Computed values

compound; space group; theory; remark; result
CdSnSbP; Cc; r²SCAN; -; "a-axis lattice thermal conductivity at room temperature (r2SCAN, phonon BTE) 6.55 W/(m K); b-axis κl at room temperature obtained by solving the BTE with the r²SCAN functional 5.97 W/(m K); lattice thermal conductivity along the c axis at room temperature (BTE, r2SCAN) 6.32 W/(m K); phonon MFP at 50% of cumulative κL at room temperature from the Boltzmann transport equation with r2SCAN 204.7 nm; κL (avg., isotopically pure, 300 K, r2SCAN-BTE) 6.54 W/(m K); r2SCAN BTE 4ph share of heat-carrying phonon scattering at room temperature 13.9 %"
CaCd₂O₃; Cmcm; r²SCAN; -; "a-axis lattice thermal conductivity at room temperature (r2SCAN, phonon BTE) 7.92 W/(m K); b-axis κl at room temperature obtained by solving the BTE with the r²SCAN functional 7.99 W/(m K); lattice thermal conductivity along the c axis at room temperature (BTE, r2SCAN) 18.88 W/(m K); phonon MFP at 50% of cumulative κL at room temperature from the Boltzmann transport equation with r2SCAN 109.5 nm; κL (avg., isotopically pure, 300 K, r2SCAN-BTE) 11.77 W/(m K); r2SCAN BTE 4ph share of heat-carrying phonon scattering at room temperature 10.1 %"
Rb₂Zn₃S₄; Ibam; r²SCAN; -; "a-axis lattice thermal conductivity at room temperature (r2SCAN, phonon BTE) 1.80 W/(m K); b-axis κl at room temperature obtained by solving the BTE with the r²SCAN functional 1.57 W/(m K); lattice thermal conductivity along the c axis at room temperature (BTE, r2SCAN) 1.06 W/(m K); phonon MFP at 50% of cumulative κL at room temperature from the Boltzmann transport equation with r2SCAN 15.3 nm; κL (avg., isotopically pure, 300 K, r2SCAN-BTE) 1.49 W/(m K); r2SCAN BTE 4ph share of heat-carrying phonon scattering at room temperature 14.5 %"
HgZnTeS; R3m; r²SCAN; without scattering by electrons; "a-axis lattice thermal conductivity at room temperature (r2SCAN, phonon BTE) 2.33 W/(m K); b-axis κl at room temperature obtained by solving the BTE with the r²SCAN functional 2.33 W/(m K); lattice thermal conductivity along the c axis at room temperature (BTE, r2SCAN) 1.30 W/(m K); κL (avg., isotopically pure, 300 K, r2SCAN-BTE) 2.01 W/(m K); maximum directional lattice thermal conductivity at room temperature from the Boltzmann transport equation with r2SCAN 2.33 W/(m K)"